First-principles data

Crystal & Case & Functional & Remark & Result \\
\hline
(101)-oriented alpha-cristobalite SiO$_2$ with 4.9 Q3 Si-OH surface sites per nm² & band of the symmetric Si-C stretch of CH3 bonded to Si (mixed with the symmetric Si-O stretch of O bonded to two Si; one mode per cell) at the reacting site before the step O-SiMe3* + InMe3 → O-InMe2* + SiMe4 (earlier: SiMe3(NMe2) binds at O-H and loses NMe2 as HNMe2), cell area 1.6 nm² & r2SCAN+rVV10 & such values missed their lab check in r2SCAN+rVV10; less sure, as it couples to atoms that were held & harmonic wavenumber 600 cm-1; harmonic wavenumber with D in place of H 545 cm-1 \\
β-Si3N4(0001) with 6.0 NH2 and 6.0 NH per nm² & band of the bend of CH bonded to two C and Ru (mixed with the C-C stretch of CH bonded to two C and Ru; the highest in wavenumber of 7 such; 2 modes per cell) at the reacting site after the step Ru(chd)(CO)3 → Ru(chd)(CO)2* + CO (chd = 1,3-cyclohexadiene), 1.5 nm² cell & rev-vdW-DF2 & such values missed their lab check in r2SCAN+rVV10; the product may have lower forms & harmonic wavenumber (intensity-weighted mean) 1399 cm-1 \\
bare Ru(0001) & band of the symmetric C-H stretch of CH3 bonded to N (one mode per cell) at the reacting site after the step NMe2* → NMe* + CH3* (earlier: NMe2 is adsorbed alone), 1.0 nm² cell & PBEsol & such values missed their lab check in r2SCAN+rVV10; the product may have lower forms & harmonic wavenumber 2916 cm-1 \\
otherwise H-saturated Si(110) surface & gain peak (mostly the Si-H stretch of SiH bonded to three Si; the lower in wavenumber of 2 such) in the infrared difference spectrum (after less before, reacting groups only, field normal to the surface, 20 cm-1 line width) of the step H2O(g) → OH* + H* (at two bonded surface atoms (bare Si and bare Si)), cell area 1.3 nm² & r2SCAN+rVV10 & the product may have lower forms & harmonic wavenumber 2095 cm-1 \\
amorphous InGaZnO$_4$ surface with 6.9 OH groups per nm² & band of the O-H stretch of OH bonded to Ga (one mode per cell) at the reacting site before the step O-H* + WF6 → O-WF5* + HF, cell area 1.2 nm² & r2SCAN+rVV10 & such values missed their lab check in r2SCAN+rVV10; one small patch, and a learned potential made the glass & harmonic wavenumber 3814 cm-1; anharmonic wavenumber (Morse estimate) 3628 cm-1; harmonic wavenumber with D in place of H 2776 cm-1 \\